| compound | space group | system | theory | remark | EA [eV] |
|---|---|---|---|---|---|
| CaH2F4(010) slab | Fddd | t_film = 7.5 Å | GGA-PBEsol | - | 1.53 |
| ordered Hf0.5Zr0.5AsS(100) slab | Imm2 | t_film = 3.6 Å | HISS | - | 3.87 |
| B4P2AsSb(11-20) slab | R3m | t_film = 8.4 Å | GGA-PBEsol | - | 4.88 |
| ordered Hg0.4Zn0.6Se0.2Te0.8(11-20) slab | R3m | t_film = 6.5 Å | r²SCAN | - | 3.95 |
| ordered Sr0.8Ca0.2O(110) slab | I4/m | t_film = 16.9 Å | vdW-DF | - | 0.35 |
| ordered In0.75Ga0.25P0.5Sb0.5(11-20) slab | R3m | t_film = 10.8 Å | r2SCAN+D3(BJ)-ATM | - | 3.96 |
| In2SiS3 | P-1 | sheet, 1 layer | HSE | - | 2.49 |
| alpha-RuP4(010) slab | P21/c | t_film = 7.0 Å | r²SCAN | - | 5.09 |
| Hf3S2SeTe3 | - | two-dimensional (2D) nanosheet | HSE12 | doubtful | 4.52 |
| ordered ZnSe0.2Te0.8(100) slab | I-4m2 | t_film = 6.4 Å | HSE | - | 3.37 |
| Hg3STe2(100) slab | I-4m2 | t_film = 4.5 Å | LAK | - | 4.06 |
| ordered InP0.5As0.25Sb0.25(11-20) slab | P3m1 | t_film = 6.4 Å | r²SCAN | - | 4.17 |
| Sn3Se3S | - | neutral Sn vacancy (next to 1 S and 3 Se) in a sheet, 28-atom cell | r²SCAN | doubtful | 4.62 |
| CdPb4STe4(11-20) slab | R-3m | t_film = 6.6 Å | r²SCAN | - | 4.28 |
| wurtsalt ZnZrN2 | P3m1 | (11-20) surface, 9.8 Å film | r2SCAN+rVV10 | - | 2.00 |
| Ba2H3I | P-3m1 | (11-20) surface, 4.4 Å film | LDA | - | 1.22 |
| ordered PbSnS1.5Te0.5(100) slab | P-1 | t_film = 20.7 Å | HSE | doubtful: the cells may differ in a second way, such as a distortion that only some of them made, so their differences needn't come from the stated change | 4.17 |
| TiHf2Mg3N6 | - | thin (100)-oriented layer, ~13 Å thick, indexed on the ordered crystal's axes | GGA-PBEsol | - | 3.08 |
| HgZn2Te3 | P3m1 | (11-20) surface, 4.4 Å film | r²SCAN | - | 3.38 |
| InLiSe2(10-10) slab | R-3m | t_film = 6.7 Å | HSEsol | - | 4.35 |
| CdKSbCl6(11-20) slab | P312 | t_film = 3.4 Å | N12 | - | 4.17 |
| SnZrS3 | Pnma | (010) surface, 5.5 Å film | HSE | - | 3.91 |
| AuCsSe2S(001) slab | C2/c | t_film = 14.1 Å | HSE | - | 2.90 |
| HgAg2GeS2Se2(110) slab | Fmm2 | t_film = 14.4 Å | GGA-PBEsol | - | 5.34 |